RPBE//rev-vdW-DF2 predicts that the reaction RuCp2* + H* → Ru(Cp)* + CpH* on Al/Ru-terminated RuAl(110) (remark: this method puts whole depositions too far uphill) has a reaction energy with each species adsorbed separately of -1.00 eV. RPBE//r²SCAN+rVV10 gives the reaction B(C2H5)3(g) + H* → B(C2H5)2* + C2H6(g) (exchange with a surface group; the molecule's C atom bonds to the surface group's H atom, and the rest of the molecule stays on the surface) at a surface N adatom on H-covered AlN(0001)-2×2 with N adatoms (1.00 nm² cell) (remark: not checked against measurements) a net energy change from isolated reactants to isolated products of -0.69 eV, a reaction energy ΔE from non-interacting reactants to adsorbed products, desorption not included of -0.39 eV and a ΔE_des (gaseous product) of -0.30 eV. rev-vdW-DF2//r²SCAN+rVV10 predicts that the etch step (*Si)2(*SiI)SiI + H(g) → Si-H-Si, with the radical bridging the two atoms whose bond has parted (H• breaking the Si-Si back bond) on Si(100)-(2×1), with one I on each dimer atom (1.18 nm² cell) (remark: not checked against measurements; includes the strain of a crowded layer) has an energy of reaction (infinitely separated reactants to product) of -1.14 eV. rev-vdW-DF2 gives the bond scission of adsorbed CCCHCHO that gives CHCHCC* and O* on rhodium (100) (remark: not checked against measurements) a reaction energy with each species adsorbed separately of -0.15 eV. rev-vdW-DF2 gives cyclo[CH(SiCl)CHCHCHCH]* dissociation to cyclo[CH(Si)CHCHCHCH]* + Cl* over the Sc/Si-terminated (010) surface of ScSi (indexed with c < a < b) (remark: not checked against measurements) a reaction energy with each species adsorbed separately of -1.90 eV. rev-vdW-DF2 gives the surface reaction Ti(N(CH3)2)Cl2(ads) → TiCl2(ads) + N(CH3)2(ads) on Ti5Si3(0001) with mixed Si/Ti termination (remark: this method puts whole depositions too far uphill; the program warned about an electronic state) a reaction energy with each species adsorbed separately of -0.04 eV. rev-vdW-DF2//r²SCAN+rVV10 predicts that the reaction Hf(NMe2)4 → Hf(NMe2)3* + NMe2* (dissociative adsorption) on Mo(110) with an ordered (2×1) O adlayer in triply coordinated sites at θ = 1/2 (1.12 nm² cell) (remark: not checked against measurements) has an E_rxn (product vs. separated reactants) of -2.92 eV and an energy of reaction from isolated reactants to product, at the best site identified of -3.26 eV. optB88-vdW//rev-vdW-DF2 gives cyclo[CH(SiH)CHCHCHCH]* decomposition to (Cp)* and SiH* over Si-terminated HfSi(210) (indexed with b < c < a) (remark: not checked against measurements) a reaction energy with each species adsorbed separately of -0.46 eV. rev-vdW-DF2 gives the bond scission of adsorbed HCOOH that gives COOH* and H* on iridium (100) (remark: not checked against measurements) a reaction energy with each species adsorbed separately of -0.95 eV. optB88-vdW//rev-vdW-DF2 gives the reaction H2* → 2 H* on Ru(0001) precovered with 2.5 (MeCp) per nm² (1.59 nm² cell) (remark: not checked against measurements; an adsorbed state may be short-lived) a reaction energy with each species adsorbed separately of -0.80 eV. ωB97M-V//r²SCAN+rVV10 with a CCSD(T) cluster correction gives the etch step (*O)SiF3 + H(g) → *O• + SiHF3(g) (H• breaking the last Si-O back bond, from the Si side; once the site has reacted with 2 HF) on amorphous SiO2 with 4.1 F/nm² (at a site where one Si atom starts bonded to F at 1.56, F at 1.57, F at 1.57, O at 1.60 Å, 1.45 nm² cell) (remark: not checked against measurements; one patch of a glass that a learned potential made; one site of one small amorphous model; other bonds change too; the surface is metastable, as it has a lower form) an energy of reaction between the separated reactants and the separated products of 2.37 eV, a final-state energy before desorption, relative to the separated reactants of 1.90 eV and an E_des(product) of 0.47 eV. r²SCAN+rVV10//rev-vdW-DF2 gives the reaction Ti(N(CH3)2)3(Cp)* + H* → Ti(N(CH3)2)2(Cp)* + HN(CH3)2* on Si/Ti-terminated C54-TiSi2(131) (axes a < b < c) (remark: this method puts whole depositions too far uphill; an adsorbate's ring lies on the surface, and has nearly left its metal) a reaction energy with each species adsorbed separately of -2.67 eV. RPBE//r²SCAN+rVV10 gives the reaction GeH4 → GeH3* + H* (dissociative adsorption) on pristine Pt(111) surface (1.07 nm² cell) (remark: not checked against measurements; its electronic state is in doubt; other bonds change too) an E_rxn (product vs. separated reactants) of -1.63 eV. RPBE//rev-vdW-DF2 gives the reaction Al(N(CH3)2)F* → Al(N(CH3)2)* + F* on Al-terminated Ni2Al3(10-11) (remark: this method puts whole depositions too far uphill) a reaction energy with each species adsorbed separately of 0.17 eV. rev-vdW-DF2 gives the reaction CHCHCHC* → CHCHC* + CH* on Mo/Si-terminated tetragonal MoSi2(110) (remark: not checked against measurements) a reaction energy with each species adsorbed separately of -0.82 eV. optB88-vdW//rev-vdW-DF2 gives the surface reaction Co(CH3N(CH2)CH2CH2N(CH3)CH3)Cl2(ads) → CoCl2(ads) + CH3N(CH2)CH2CH2N(CH3)CH3(ads) on CoSi2(110), Co/Si-terminated (remark: this method puts whole depositions too far uphill) a reaction energy with each species adsorbed separately of 0.01 eV. RPBE//rev-vdW-DF2 predicts that the reaction CH3N(CH3)CHCH2* → N(CH3)2* + CH2CH* on Ni/Si-terminated NiSi(010) (axes b < a < c) (remark: not checked against measurements) has a reaction energy with each species adsorbed separately of -0.27 eV. rev-vdW-DF2 gives the cleavage of Al(C2H5)Cl* into Al(C2H5)* and Cl* on the Al/Cu-terminated (101) surface of θ-phase CuAl2 (remark: this method puts whole depositions too far uphill) a reaction energy with each species adsorbed separately of 0.00 eV. optB88-vdW//rev-vdW-DF2 gives the reaction Al(C2H5)2(hfac)* → Al(C2H5)2* + hfac* on Al/Cu-terminated η2-CuAl(001) (axes b < c < a) (hfac: hexafluoroacetylacetonate) (remark: this method puts whole depositions too far uphill) a reaction energy with each species adsorbed separately of 0.78 eV. rev-vdW-DF2//r²SCAN+rVV10 gives the reaction Ge2H6(g) + H* → GeH3* + GeH4(g) (exchange with a surface group; the molecule's Ge atom gives one of its own H atoms to the leaving group, and takes the surface's) at a surface Sn atom next to Ge on H-passivated Ge(001)-(2×1) (2.56 nm² cell) (remark: not checked against measurements; the path's product lies well above the lowest) an E(separated products) − E(separated reactants) of 0.53 eV, a product-complex energy relative to the separated reactants (products adsorbed, not yet desorbed) of 0.38 eV and an energy required to desorb the gaseous product of 0.15 eV. RPBE//r²SCAN+rVV10 predicts that the reaction AsH2* + H* → AsH* + H2(g) (elimination from an adsorbed fragment; the group's H leaves with the other site's H, and its As atom bonds to that site) at two bonded surface atoms (Ga-AsH2 and As-H) on otherwise clean GaAs(110) (1.35 nm² cell) (remark: not checked against measurements) has an overall reaction energy, products separated of 0.37 eV. PBE0-D3(BJ) on r²SCAN+rVV10 geometries predicts that the reaction As-Se + HF → As-F + H-Se of one molecule with one As-Se bond in amorphous As2Se3 (at one 2.43 Å bond picked for a low product, with the attacked As bonded to 3 Se, and the leaving Se to 2 As at an angle of 88° to the bond) (remark: the same calculation in r2SCAN+rVV10 missed its lab check on reaction energies; a learned potential made the glass) has a Δ_rE relative to the infinitely separated molecule and glass, negative if exoergic of 0.13 eV. HSE06-D3(BJ)//r²SCAN+rVV10 gives the ligand transfer F* + AlCl2(CH3) → Cl* + AlFCl(CH3), which hands Cl to a top Sn atom (originally bonded to 5 O and 1 F) on SnO2(110) (rutile, fluorinated, F coverage 9.3 nm⁻²) (1.29 nm² cell) (remark: not checked against measurements; sensitive to the slab's thickness; the product has a lower form) an energy of reaction between the separated reactants and the separated products of 1.25 eV and an E_des(product) of 2.95 eV. PBE0-D3(BJ) on r²SCAN+rVV10 geometries gives the reaction Si-O + NH3 → Si-NH2 + H-O of one molecule with one Si-O bond in vitreous ZrSiO4 (at one 1.68 Å bond picked for a low product, with the attacked Si bonded to 4 O, and the leaving O to 1 Si and 2 Zr at angles of 101° and 129° to the bond) (remark: the same calculation in r2SCAN+rVV10 missed its lab check on reaction energies; a learned potential made the glass; other bonds change too; the search is unsure in glasses with a metal) a Δ_rE relative to the infinitely separated molecule and glass, negative if exoergic of -0.97 eV.